compound & symmetry & system & method & result \\
\hline
SrAuF6 & P-1 & at 300 K & r2SCAN & v_median of heat carriers along the axis of smallest κ 1.1 km/s; median lifetime of phonons carrying heat along the worst-conducting direction 2.1 ps \\
Ca3AlAs3 & Pnma & at 300 K & r2SCAN & v_median of heat carriers along the axis of smallest κ 2.1 km/s; median lifetime of phonons carrying heat along the worst-conducting direction 8.7 ps \\
Ni3O4 & Cmmm, No. 65 & calculated at 300 K & r2SCAN+U & median group velocity of heat-carrying phonons along the direction of highest thermal conductivity 3.0 km/s; median lifetime of heat-carrying phonons along the direction of highest thermal conductivity 9.9 ps \\
CuTaS3 & Pnma, No. 62 & calculated at 600 K & r2SCAN & v_median of heat carriers along the axis of smallest κ 1.6 km/s; median lifetime of phonons carrying heat along the worst-conducting direction 27 ps \\
Sr6Co5O15 & C2, No. 5 & calculated at 300 K & r2SCAN+U & median group velocity of heat-carrying phonons along the direction of highest thermal conductivity 2.6 km/s; median lifetime of heat-carrying phonons along the direction of highest thermal conductivity 1.5 ps \\
KYO2 & R-3m, No. 166 & calculated at 600 K & r2SCAN & median group velocity of heat-carrying phonons along the direction of highest thermal conductivity 2.6 km/s; median lifetime of heat-carrying phonons along the direction of highest thermal conductivity 2.2 ps \\
SbTeI & C2/m, No. 12 & calculated at 300 K & r2SCAN+rVV10 & v_median of heat carriers along the axis of smallest κ 0.81 km/s; median lifetime of phonons carrying heat along the worst-conducting direction 15 ps \\
SrCu2O3 & Cmmm, No. 65 & calculated at 300 K & r2SCAN & v_median of heat carriers along the axis of smallest κ 2.0 km/s; median lifetime of phonons carrying heat along the worst-conducting direction 7.2 ps \\
Hg(OH)F & P212121 & at 300 K & r2SCAN & median group velocity of heat-carrying phonons along the direction of highest thermal conductivity 1.8 km/s; median lifetime of heat-carrying phonons along the direction of highest thermal conductivity 8.5 ps \\
Nb3S4 & P63/m, No. 176 & calculated at 600 K & r2SCAN & median group velocity of heat-carrying phonons along the direction of highest thermal conductivity 2.2 km/s; median lifetime of heat-carrying phonons along the direction of highest thermal conductivity 5.6 ps \\
LaYSe3 & Pnma, No. 62 & calculated at 300 K & r2SCAN+rVV10 & median group velocity of heat-carrying phonons along the direction of highest thermal conductivity 1.8 km/s; median lifetime of heat-carrying phonons along the direction of highest thermal conductivity 5.9 ps \\
Ba5Ru2O9Br2 & P63/mmc, No. 194 & calculated at 300 K & r2SCAN & v_median of heat carriers along the axis of smallest κ 1.3 km/s; median lifetime of phonons carrying heat along the worst-conducting direction 7.9 ps \\
SrPd(SeO3)2 & C2/c, No. 15 & calculated at 600 K & r2SCAN & v_median of heat carriers along the axis of smallest κ 1.2 km/s; median lifetime of phonons carrying heat along the worst-conducting direction 3.6 ps \\
Fr2Ti2O5 & C2/m, No. 12 & calculated at 600 K & r2SCAN+U & median group velocity of heat-carrying phonons along the direction of highest thermal conductivity 1.6 km/s; median lifetime of heat-carrying phonons along the direction of highest thermal conductivity 0.65 ps \\
Y4N2SeS2 & C2/m, No. 12 & calculated at 300 K & r2SCAN & v_median of heat carriers along the axis of smallest κ 2.0 km/s; median lifetime of phonons carrying heat along the worst-conducting direction 14 ps \\
Cs2UO2Se2 & C2/m, No. 12 & calculated at 600 K & r2SCAN+rVV10 & v_median of heat carriers along the axis of smallest κ 1.0 km/s; median lifetime of phonons carrying heat along the worst-conducting direction 6.3 ps \\